Simulation summary

Within LAK on r2SCAN geometries, a Zn atom (neighbours O at 1.95, 1.96 and 2.00 Å; H at 1.63 Å; nearest metal Ga at 2.95 Å; 1.63 Å from the defect) at an O vacancy holding two H (charge 0; as two H on metals; the missing O was bonded to 2 Ga and 1 Zn; nearest metals Ga at 1.9 Å, Zn at 2.1 Å, Ga at 2.5 Å, Ga at 3.1 Å and Zn at 3.4 Å) in InGaZnO4 in the amorphous state (remark: such values missed their lab check; a learned potential made the glass) is found to have a ⁶⁷Zn quadrupolar coupling constant C_Q of -13.9 MHz and an EFG asymmetry parameter η of 0.61.